monoclinic hafnia, Al incorporated on the Hf sublattice neighboring Cu at an interstitial site by r2SCAN -> metastable transition level ε(0/−) measured from the VBM 4.78 eV, metastable transition level ε(−/2−) measured from the VBM 4.03 eV
monoclinic zirconium dioxide in P21/c, Cl incorporated on the O sublattice neighboring N incorporated on the O sublattice by HSE06 (remark: Cl_O–N_O(+5) may not be converged) -> metastable transition level ε(5+/4+) measured from the VBM 1.43 eV, metastable transition level ε(5+/4+) measured down from the CBM 3.77 eV